Task: estimate the DFT-r2SCAN result for rhombohedral K3OCl (R-3c, No. 167).
Answer: total magnetic moment per atom 0.0 μ_B/atom

Q: What does DFT-r2SCAN give for trigonal Zn2Au2Sr3As4 (P-3m1, No. 164)?
A: The total magnetic moment per atom is 0.0 μ_B/atom.

Q: What does r2SCAN+rVV10 give for tetragonal Tc2Cs4TeCl10 (I4/mmm, No. 139)?
A: The total magnetic moment per atom is 0.0 μ_B/atom.

Q: What does DFT-r2SCAN give for TiV2O7 (C2)?
A: The total magnetic moment per atom is 0.0 μ_B/atom.

Task: estimate the DFT-PBE result for tetragonal UThTe2 (P4/mmm, No. 123).
Answer: total magnetic moment per atom 0.0 μ_B/atom

Q: What does HSEsol give for tetragonal ZrS4 (P4/nbm, No. 125)?
A: The total magnetic moment per atom is 0.0 μ_B/atom.

Q: What does r2SCAN+rVV10 give for rhombohedral Sc6YNCl12 (R-3, No. 148)?
A: The total magnetic moment per atom is 0.0 μ_B/atom.

Task: estimate the DFT-PBE result for cubic Cd2Ca (Fd-3m, No. 227).
Answer: total magnetic moment per atom 0.0 μ_B/atom

Q: What does r2SCAN+rVV10 give for AgTiVSe4 (P2/m)?
A: The total magnetic moment per atom is 0.3 μ_B/atom.

Task: estimate the r2SCAN+rVV10 result for tetragonal VOF3 (I-4, No. 82).
Answer: total magnetic moment per atom 0.0 μ_B/atom

Task: estimate the DFT-r2SCAN result for orthorhombic Bi2O2S (Pnnm, No. 58).
Answer: total magnetic moment per atom 0.0 μ_B/atom

Q: What does DFT-r2SCAN give for orthorhombic TcReB4 (Pmmn, No. 59)?
A: The total magnetic moment per atom is 0.0 μ_B/atom.